Computed values

Rb2HgGeSe4 (space group I-42m, no. 121) | r²SCAN | volume: 30.2 Å3/atom
Rh3Mg2In (space group P4/mmm, no. 123) | MS-PBEl | DOS near E_F (about ±0.2 eV): 0.389 states/eV per atom
Sc3Al3PNO6 (space group Cm, no. 8) | WC (remark: doubtful: it includes the strain energy of another functional's geometry) | formation energy: -2.55 eV per atom
MgZnO2 (space group I41/amd, no. 141) | r²SCAN | cell length a: 4.228 angstrom | c-axis length: 8.517 angstrom | density ρ: 5.309 g/cm^3 | average nearest-neighbour interatomic distance: 2.096 angstrom | minimum first-shell distance around O: 2.090 angstrom | longest O bond length in the first coordination shell: 2.169 angstrom
La3YSb2Se2 (space group Pm, no. 6) | PET-OMat-S (machine-learned potential) | formation energy: -1.59 eV per atom
Y2CS (space group R-3m) | HISS | volume: 18.9 Å3/atom
SnSi3O8 (space group P-4, no. 81) | HSE | calculated minimum direct energy gap: 5.907 eV
M-yttrium tantalate (space group C2/c, no. 15), [100] axis strained uniaxially by +2% | HSE06+BSE | lowest direct exciton binding energy: 0.844 eV | E_opt (first bright exciton): 5.474 eV | n_BSE(589 nm): 2.154